First-principles data

r2SCAN-D4/SMD//B3LYP-D4 run on OH⁻ attack on Si(OSiH3)(SiH3)2–H (molecular model of native silicon oxide) in water with rupture of the Si–H bond, explicit solvation by 3 further H2O, 1 mol dm⁻³ etchant, by an associative mechanism (remark: this method missed its lab check; rough, as its top isn't a saddle) finished: Gibbs free energy barrier at 25 °C (largest rise from the reactants or any preceding minimum) = 35.3 kJ mol⁻¹, log10 of the per-bond transition state theory rate in s⁻¹ at 25 °C in 1 M etchant = 6.6
CCSD(T)//ωB97X-D3(BJ) run on the gas-phase dissociative electron attachment e⁻ + AlHMeCl → AlMeCl⁻ + H (remark: not checked against measurements) finished: reaction threshold energy from thermochemistry at 0 K = 2.01 eV